Simulation summary

| formula | case | method | remark | closest approach of the molecule's H to any inhibitor N atom [Å] | precursor Ru height above the top non-hydrogen atom of the undisturbed layer [Å] | net QTAIM (Bader) charge of the adsorbed species [e] |
|---|---|---|---|---|---|---|
| amorphous MoO₃ with 4.1 × 10¹⁴ OH/cm² (model of Mo native oxide) | bis(ethylcyclopentadienyl)ruthenium adsorbed on a full inhibitor layer of bis(dimethylamino)dimethylsilane (bound by SiMe2(NMe2)2 + H* → SiC4H12N* + C2H7N; 2.0 per nm²), less one molecule per cell,, supercell area of 1.46 nm² | r²SCAN+rVV10 | one patch of a glass that a learned potential made; the adsorbed precursor is ionized, so this holds only at about one per cell | 2.41 | -0.6 | 0.48 |